With a mean-field microkinetic model on RPBE//rev-vdW-DF2 (worse than guessing on published processes), we obtain for copper thermal ALD on Cu(111), metal precursor [CuCl]3, co-reactant H2O (doses: 10 Pa for 2 s then 100 Pa for 10 s, with 5 s purges) (remark: this model missed its lab check; growth may be false or begin too cold, as the functionals may put it too far downhill; saturation is unsure, as dense layers rebuild the surface; no growth of Cu) a net per-cycle Cu growth at 100 °C of 0.00 atoms/nm², a net per-cycle Cu growth at 200 °C of 0.00 atoms/nm² and a net per-cycle Cu growth at 400 °C of 0.00 atoms/nm².